DFT results

A B-on-Si substitution paired with a Si-site vacancy in zinc-blende Si0.5Ge0.5 (an ordered alloy, charge 0, spin 1/2, about Cs symmetry, nucleus: Ge with 4 Si at 2.40 to 2.41 Å, 4.0 Å from the atom with the most spin, mean of 2 alike) was studied in HSE06 hybrid DFT (remark: the isotropic part lacks core polarization), where its isotropic ⁷³Ge hyperfine constant equals -9.88 MHz and its anisotropic ⁷³Ge hyperfine coupling constant b (A∥ = a + 2b) equals -2.15 MHz.
A vacancy of Ge in rutile GeO2 (P42/mnm) (charge 0, spin 1, about Cs symmetry, nucleus: Ge with 6 O at 1.73 to 2.17 Å, 2.96 Å from the atom with the most spin) was studied in HSE06 hybrid DFT (remark: a lower, rearranged state exists; the state is in doubt; the ground state is unsure; the isotropic part lacks core polarization), where its isotropic ⁷³Ge hyperfine constant equals 5.99 MHz and its anisotropic ⁷³Ge hyperfine coupling constant b (A∥ = a + 2b) equals -0.40 MHz.
Within HSE06 hybrid DFT, a Ge interstitial in diamond-cubic Ge (at the measured lattice, charge +1, spin 1/2, about Cs symmetry, nucleus: Ge with 4 Ge at 2.43 to 2.50 Å, 3.63 Å from the atom with the most spin) (remark: this charge is never the stable one; the isotropic part lacks core polarization) is found to have an isotropic ⁷³Ge hyperfine constant of -23.9 MHz and an anisotropic ⁷³Ge hyperfine coupling constant b (A∥ = a + 2b) of -3.56 MHz.